crystal & symmetry & functional & formation energy [eV/atom] \\
\hline
monoclinic K2ZrO2(O2) & #15 & r²SCAN & -2.32 \\